Simulation summary

At the r2SCAN meta-GGA level, cubic HfS (space group Fm-3m, no. 225) shows a magnetization M of 0.00 μB per atom. At the DFT (PBEsol) level, orthorhombic Ni3Ga2Al (space group Cmmm, no. 65) shows a magnetization M of 0.00 μB per atom. At the r2SCAN meta-GGA level, InHf2GeTe2 (space group P63/mmc) shows a magnetization M of 0.00 μB per atom. According to r2SCAN meta-GGA, rhombohedral Sr16Ti15PoO48 (space group R-3, no. 148) has a magnetization M of 0.00 μB per atom.